crystal; space group; case; functional; remark; result
GaAl₃C₂O₂; Fmm2; uniaxial strain ε = -1.6% along [010]; DFT (LDA); -; theoretical band-gap energy 0.81 eV
AlCuMg₂Se₄; I4̄2m; -; DFT-PBEsol; -; bulk modulus 58 GPa
Ag₃CuNb₂; P6̄m2; -; DFT-PBEsol; -; "electronic density of states near the Fermi level (within about 0.4 eV) 0.392 states/eV per atom; modulus of rigidity (Hill average) 72.87 GPa; Young's modulus E in the Hill approximation 190.5 GPa; largest normal-mode wavenumber at the simulation cell's Brillouin-zone center 231.8 cm-1; energy of mixing ΔE_mix (reference states: NbCu₂ and NbAg₂, both in space group P6/mmm) 34.53 meV atom⁻¹; Poisson's ratio (Hill) 0.307"
Cu₃Ta; P6₃/mmc; -; DFT-r2SCAN; -; mean atomic volume 13.2 A^3/atom
Hf₄CF₃; Pm3̄m; -; SevenNet-l3i5 (machine-learned potential); without LO-TO splitting; top zone-centre optical mode 514 cm-1
CaLiZrIn; F-43m; -; DFT-r2SCAN; -; E_form -0.08 eV atom⁻¹
Pb₃S₂Se; Cmcm; -; DFT-PBEsol; doubtful; effective mass of electrons 0.51 m0
HfPd5; Cmmm; -; mBEEF; -; mean atomic volume 15.3 A^3/atom
MgPbCdCuTe4; P2/m; -; DFT-HSE06; -; theoretical band-gap energy 0.00 eV
LuScNb2O8; Cm; on the lattice of LuAlNb2O8; DFT-HSE06; -; theoretical minimum direct band gap 5.427 eV
RbLiHgTe; F-43m; -; DD-RSH-CAM; -; theoretical band-gap energy 1.99 eV
MoKCs₂BrF₅; I4mm; under biaxial strain of -3% in the (001) plane; r2SCAN+D3(BJ)-ATM; -; theoretical band-gap energy 2.65 eV